{"formula": "am-InGaZnO4", "case": "O atom (bonded to 2 In and 2 Zn; 3.82 Å from the defect) at an O vacancy holding one H (charge -1; as H on metal; the missing O was bonded to 1 In, 1 Ga and 2 Zn; nearest metals Ga at 2.0 Å, In at 2.1 Å, Zn at 2.3 Å, Zn at 2.4 Å and In at 3.6 Å)", "xc": "LAK on r2SCAN geometries", "remark": "such values missed their lab check; a learned potential made the glass; it may ionize in a larger cell; metals trap two of the electrons, and in HSE06 such forms are almost never as stable as charge +1", "oxygen-17 quadrupolar coupling C_Q [MHz]": 1.98}